Simulation summary

The reaction N-MoCl4* + NH3 → N-MoCl3(NH2)* + HCl (co-reactant's ligand exchange; following N-H* + MoCl5 → N-MoCl4* + HCl; the grafted Mo is bonded to one N of the surface; one surface proton has also moved) on β-Si3N4(0001), surface coverage 6.0 NH2 nm⁻² and 6.0 NH nm⁻² (surface cell area 1.50 nm²) was studied in ωB97M-V//r2SCAN+rVV10 (remark: r2SCAN+rVV10 missed its lab check on barriers; other bonds change too), where its reverse barrier (from the adsorbed products) equals 0.35 eV and its overall barrier (largest rise from any state to a later one, desorption included) equals 1.59 eV.
Within r²SCAN, missing O atom near the interface of amorphous SiO2 with amorphous InGaZnO4, atomistic model 2 (1.2 Å into the amorphous InGaZnO4 from interface 1, total charge +2, reaction: H in the O vacancy + H on a nearby anion → the vacancy + H2) (remark: one path at one site in one model; not checked against measurements) is found to have a reverse barrier of 0.17 eV.
A Si dangling bond (backed by three Si, a centre of the Pb family) near the interface of Si(001) surface covered with Si2N2O (0.8 Å into the Si from interface 1, total charge 0, reaction: Si-H → H in one of that atom's back bonds) was studied in RPBE (remark: one path at one site in one model; the products have a lower arrangement; the same calculation in HSE06 missed its lab check), where its reverse barrier equals 0.03 eV and its reaction energy (final less initial state) equals 1.58 eV.
Within HISS, a Ga dangling bond back-bonded to three N atoms near the interface of SiO2 on the polar faces of Al0.25Ga0.75N (0.6 Å into the Al0.25Ga0.75N from interface 1, the metal face, (0001), of Al0.25Ga0.75N against SiO2, total charge 0, reaction: Ga• + H2O → Ga-OH + H) (remark: one path at one site in one model; the released atom ends up bonded, not free; an end point may not be fully relaxed; may include a change elsewhere in the stack; the end is hardly a minimum; more than one step, with one saddle converged; the products have a lower arrangement; no saddle lies above both ends; not checked against measurements) is found to have a reverse barrier of 0.00 eV.
Within r2SCAN+rVV10, a regular Si-O bond near the interface of SiO2 on the polar faces of 4H-SiC (0.1 Å into the amorphous SiO2 from interface 1, the Si face, (0001), of 4H-SiC against SiO2, total charge 0, reaction: Si-O + H2 → Si-H + H-O) (remark: one path at one site in one model; not checked against measurements) is found to have a reverse barrier of 0.78 eV.
ordinary Si–O bond in the vicinity of the interface of amorphous HfO2 on amorphous SiO2 (1.3 Å into the amorphous SiO2 from interface 1, total charge 0, reaction: Si-O + H2 → Si-H + H-O) was studied in r²SCAN (remark: one path at one site in one model; the products have a lower arrangement; not checked against measurements), where its reverse barrier equals 0.94 eV and its reaction energy (final less initial state) equals 3.02 eV.
Within r2SCAN+rVV10, the etch step *PtF3 + *F → PtF4(g) (the Pt is an adatom, and takes F from the terrace) on F-covered Pt(111) (8.4 F atoms per nm² on the terrace) (surface unit cell of 1.07 nm²) (remark: not checked against measurements; a higher saddle may lie on the way) is found to have a reverse barrier (from the adsorbed products) of 0.76 eV.
Within HSE06-D3(BJ)//r2SCAN+rVV10, the etch step (*Si)SiF3 + HF(g) → *SiH + SiF4(g) (HF breaking the last Si-Si back bond; once the site has reacted with 2 F2) on fluorine-terminated silicon (110) with one Si-F bond per top-layer atom (1.25 nm² supercell) (remark: r2SCAN+rVV10 missed its lab check on barriers; a higher saddle may lie on the way; a lower path may exist; may include the relief of strain in an etched pit) is found to have a reverse barrier (from the adsorbed products) of 4.36 eV.
Within ωB97M-V//r2SCAN+rVV10, the reaction GaCH3(g) + H* → GaH(CH3)* (insertion in a surface bond) at a surface Ga atom on H-covered GaN(0001) (H on three top atoms in four, 1.05 nm² cell) (remark: not checked against measurements; other bonds change too) is found to have a reverse barrier of 1.53 eV.
Within rev-vdW-DF2//r2SCAN+rVV10, the etch step *AlCl + *O + HF(g) + H2O(g) → *AlCl-F + *O-H + H2O(g) (HF splitting its H-F bond over AlCl and O, with H2O as the proton's relay) on chlorinated (0001) face of α-phase Al2O3 with surface densities of 5.1 nm⁻² for terminal Cl and 5.1 nm⁻² for μ-OH (1.37 nm² supercell) (remark: not checked against measurements; a barrierless path may exist; a higher saddle may lie on the way; the saddle covers only a later part of the step; the saddle covers only part of the step) is found to have a reverse barrier (from the adsorbed products) of 0.56 eV.
oxygen vacancy near the a-HfO2/a-InGaZn4O7 interface (2.9 Å into the amorphous InGaZn4O7 from interface 2, total charge +2, reaction: H in the O vacancy + H on a nearby anion → the vacancy + H2) was studied in HSE (remark: one path at one site in one model; not checked against measurements), where its reverse barrier equals 0.09 eV.
Within HSE, As_2O≡Ga• near Al2O3 on cation-terminated In0.5Ga0.5As(001) (0.5 Å into the In0.5Ga0.5As from interface 2, the lower cation-terminated (001) face of In0.5Ga0.5As against Al2O3, total charge 0, reaction: Ga-H → bare Ga + H in a nearby bond) (remark: one path at one site in one model; the bonds that change differ from those named; the products have a lower arrangement; not checked against measurements) is found to have a reverse barrier of 0.31 eV and a reaction energy (final less initial state) of 0.85 eV.
Within HSE, oxygen vacancy near the a-Al2O3/a-SiO2 interface (2.6 Å into the amorphous Al2O3 from interface 1, total charge +1, reaction: H in the O vacancy → the vacancy + H on a nearby anion) (remark: one path at one site in one model; the products have a lower arrangement; not checked against measurements) is found to have a reverse barrier of 0.60 eV and a reaction energy (final less initial state) of 2.94 eV.
Within r²SCAN, the •Si≡Si3 defect near the HfO2/Si(001) interface (0.7 Å into the Si from interface 2, the lower (001) face of Si against HfO2, total charge 0, reaction: Si• + H2O → Si-OH + H) (remark: one path at one site in one model; the released atom ends up bonded, not free; an end point may not be fully relaxed; more than one step, with one saddle converged; the path dips below its end; not checked against measurements) is found to have a reverse barrier of 0.73 eV.
an O vacancy near the interface of orthorhombic Hf0.5Zr0.5O2(100) on amorphous SiO2 (0.3 Å into the orthorhombic Hf0.5Zr0.5O2 from interface 1, total charge 0, reaction: the O vacancy + H2 → 2 H on its cations) was studied in r²SCAN (remark: one path at one site in one model; the bonds that change differ from those named; not checked against measurements), where its reverse barrier equals 1.72 eV.
Within r²SCAN, a two-Si-backed N dangling-bond trap near Si3N4 on polar-face Al0.25Ga0.75N (5.5 Å into the amorphous Si3N4 from interface 1, the metal face, (0001), of Al0.25Ga0.75N against Si3N4, total charge 0, reaction: N• + H2 → N-H + H) (remark: one path at one site in one model; the released atom ends up bonded, not free; not checked against measurements) is found to have a reverse barrier of 1.08 eV.
The etch step *NiCl + *Cl → NiCl2(g) (the Ni is an adatom, and takes Cl from the terrace) on NiAl(110), terrace coverage 6.5 Cl/nm² (surface unit cell of 0.92 nm²) was studied in r2SCAN+rVV10 (remark: not checked against measurements; a structure isn't fully relaxed), where its reverse barrier (from the adsorbed products) equals 0.11 eV.
Within ωB97M-V//r2SCAN+rVV10, the ligand transfer F* + HI → I* + HF, which hands I to a top Ga atom (originally bonded to 3 F and 2 O) on fluorinated β-Ga2O3(010), with 11.6 F per nm² (1.37 nm² cell) (remark: r2SCAN+rVV10 missed its lab check on barriers; a higher saddle may lie on the way; the saddle covers only a later part of the step; the saddle covers only part of the step; the saddle may be that of another motion; the surface is metastable, as it has a lower form) is found to have a reverse barrier (from the adsorbed products) of 0.57 eV.
The reaction CH3* + H* → CH4(g) (recombinative desorption) at two neighbouring atoms of a step's edge (C-CH3 and C-H) on 4H-SiC(0001) with single-bilayer steps and hydrogen passivation everywhere but the reaction site (surface cell area 2.62 nm²) was studied in r2SCAN+rVV10 (remark: this method missed its lab check on barriers; a higher saddle may lie on the way; a spin crossing wasn't calculated; its electronic state is in doubt; the saddle covers only part of the step), where its reverse barrier (from the adsorbed products) equals 0.68 eV.
a vacant O site near the interface of amorphous Al2O3 on bixbyite-phase In2O3(001) (1.2 Å into the amorphous Al2O3 from interface 1, total charge 0, reaction: the O vacancy + H2 → 2 H on its cations) was studied in r²SCAN (remark: one path at one site in one model; an end point may not be fully relaxed; not checked against measurements), where its reverse barrier equals 1.02 eV.
Within HSE, a two-Si-backed N dangling-bond trap near Si3N4 on polar-face GaN (2.4 Å into the amorphous Si3N4 from interface 2, the N face, (000-1), of GaN against Si3N4, total charge +1, reaction: N-H + H on an anion → bare N + H2) (remark: one path at one site in one model; the atom ends bonded to another, not bare; not checked against measurements) is found to have a reverse barrier of 1.04 eV and a reaction energy (final less initial state) of 2.11 eV.
Within r2SCAN+rVV10, the ligand transfer F* + Sn(acac)2 → acac* + SnF(acac), which hands acac to a top Al atom (originally bonded to 5 F) on five-coordinate site of α-AlF3(01-12) (surface unit cell of 1.92 nm²) (remark: this method missed its lab check on barriers; a higher saddle may lie on the way; a lower path may exist; the saddle covers only a later part of the step; the saddle covers only part of the step; the saddle may be that of another motion) is found to have a reverse barrier (from the adsorbed products) of 0.69 eV.
a silicon dangling bond back-bonded to three carbon atoms near the interface of Al2O3 with the (0001) face of 4H-SiC (0.8 Å into the 4H-SiC from interface 1, the Si face, (0001), of 4H-SiC against Al2O3, total charge 0, reaction: Si• + H2O → Si-OH + H) was studied in r²SCAN (remark: one path at one site in one model; an end point may not be fully relaxed; the path dips below its end; more than one step, with one saddle converged; not checked against measurements), where its reverse barrier equals 0.74 eV.
The etch step *GaF2 + HF(g) → *GaF2-F + H (on 1 O) (HF splitting its H-F bond; once the site has reacted with 2 HF) on clean amorphous InGaZnO4 surface (surface unit cell of 1.16 nm²) was studied in HSE06-D3(BJ)//r2SCAN+rVV10 (remark: not checked against measurements; a lower path may exist; a surface atom is also pulled from its site; one patch of a glass that a learned potential made; other bonds change too; the product isn't quite the equation's), where its reverse barrier equals 0.64 eV.